DFT results

compound; case; functional; remark; ν̃_harm [cm⁻¹]
alpha-cristobalite SiO₂ (101) surface carrying 4.9 × 10¹⁴ single silanols/cm²; "band of the bend of OH bonded to Si (mixed with the Si-O stretch of OH bonded to Si; motion of the slab's own bonds; the higher in wavenumber of 2 such; one mode per cell) at the reacting site after the step O-HfCl3* + H2O2 → O-HfCl2(OOH)* + HCl (earlier: HfCl4 binds at O-H and loses Cl as HCl), A_cell = 1.6 nm²"; HSE06-D3(BJ); "such values missed their lab check in r2SCAN+rVV10; the product may have lower forms"; 982